First-principles data

A single indium impurity atom in ordered Hf0.5Zr1.5N [P-3m1, trigonal] was studied in GGA-PBEsol, where its heat of solution of In on Hf's site equals 1.59 eV, its heat of solution of In on Hf's site at saturation equals 2.44 eV and its change of volume by one atom of In on Hf's site equals 2.0 Å³.